- LaClAt$_2$ in R3m, (0001) plane strained biaxially by +2%: r2SCAN+D3(BJ) volume per atom 40.4 Å³/atom
- Li$_2$BaCd$_2$Ge$_2$ in R$\bar{3}$m: DFT (PBEsol) volume per atom 22.1 Å³/atom